Calculated properties

RuIr3 (111) surface (Pm-3m), 8.8 Å thick; HSE06 hybrid DFT (remark: doubtful: it includes the strain energy of another functional's geometry); surface energy: 2.77 J/m²
AlGeO3 (P-31m), (11-20) surface, 9.7 Å film; HSE06 hybrid DFT; surface energy: 1.52 J/m²
Sn3As2S6 (P-3), (10-11) surface, 4.4 Å film; r2SCAN+SOC (remark: doubtful: it includes the strain energy of another functional's geometry); surface energy: 0.18 J/m²
CoI2O6 (001) surface (P2_1), 9.3 Å thick; PET-OMat-S (machine-learned potential); surface energy: 0.46 J/m²
Mn2CoAl2B2 (Cmmm), (100) surface, 5.7 Å film; r2SCAN meta-GGA; surface energy: 2.64 J/m²
Mg2Zn3S4Te (11-20) surface (R3m), 3.9 Å thick; DFT (PBEsol); surface energy: 0.27 J/m²
LiSb3O4Cl2 (110) surface (Amm2), 7.5 Å thick; SevenNet-0 (machine-learned potential); surface energy: 0.23 J/m²
HfW3C4 (C2/m), (010) surface, 7.8 Å film; DFT (PBEsol); surface energy: 3.08 J/m²
MnFe3CoNi (110) surface (P4mm), 6.9 Å thick; r2SCAN meta-GGA (remark: doubtful: it includes the strain energy of another functional's geometry); surface energy: 1.80 J/m²
Al2Cu (010) surface (P2_1/m), 5.6 Å thick; r2SCAN+D4; surface energy: 1.28 J/m²
Pt4Cu (I4/m), (110) surface, 4.3 Å film; r2SCAN meta-GGA; surface energy: 2.32 J/m²
CoNi3Al3 (Imm2), (100) surface, 5.3 Å film; r2SCAN meta-GGA; surface energy: 2.01 J/m²
lanthanum disilicate (110) surface (C2/m), 17.0 Å thick; SevenNet-l3i5+D3(BJ) (machine-learned potential); surface energy: 0.96 J/m²
Y3RhNi (010) surface (P2_1/m), 3.9 Å thick; r2SCAN meta-GGA; surface energy: 1.05 J/m²
YSc2Ni3 (110) surface (P4/mmm), 4.5 Å thick; PET-OMat-S (machine-learned potential); surface energy: 1.01 J/m²
Ta4CS5 (C2/m), (100) surface, 21.9 Å film; PET-OMAD-S (machine-learned potential); surface energy: 0.32 J/m²
La2PtSn2 (010) surface (C2/m), 9.3 Å thick; r2SCAN+rVV10 (remark: doubtful: it includes the strain energy of another functional's geometry); surface energy: 1.35 J/m²
Cd3S2Te (P3m1), (11-20) surface, 10.7 Å film; DFT-LDA (remark: doubtful: it includes the strain energy of another functional's geometry); surface energy: 0.36 J/m²
LaPd5Ag2 (100) surface (I4/mmm), 10.4 Å thick; AM05 (remark: doubtful: it includes the strain energy of another functional's geometry); surface energy: 1.42 J/m²
K4OBr2 (100) surface (I4/mmm), 5.1 Å thick; SevenNet-0 (machine-learned potential); surface energy: 0.14 J/m²
BaZrP2 (11-20) surface (R-3m), 3.9 Å thick; DFT (PBEsol); surface energy: 0.71 J/m²
RbTlZn2Sb2 (11-20) surface (P-3m1), 4.5 Å thick; DFT (PBEsol); surface energy: 0.43 J/m²
HfPd4In3 (100) surface (I4/mmm), 11.6 Å thick; DFT-LDA (remark: doubtful: it includes the strain energy of another functional's geometry); surface energy: 1.42 J/m²
MgZnS2 (I-42d), (110) surface, 5.9 Å film; BLYP (remark: doubtful: it includes the strain energy of another functional's geometry); surface energy: 0.48 J/m²